{"formula": "Rb2Hf2O5", "sg": "C2/m", "xc": "DFT (r2SCAN)", "shear elastic modulus [GPa]": 25, "modulus of elasticity in tension [GPa]": 66}
{"formula": "arsenic triselenide", "sg": "P1̄", "expt.": "As2Se3 (amorphous): shear modulus 8 GPa, Young's modulus 18.5 GPa", "xc": "r2SCAN+D4", "shear elastic modulus [GPa]": 6, "modulus of elasticity in tension [GPa]": 16}
{"formula": "TcSb₂", "sg": "Pnnm", "xc": "DFT-PBEsol", "shear elastic modulus [GPa]": 54, "modulus of elasticity in tension [GPa]": 140}
{"formula": "BaNb₃O₆", "sg": "P6₃/mcm", "xc": "DFT (r2SCAN)", "shear elastic modulus [GPa]": 68, "modulus of elasticity in tension [GPa]": 172}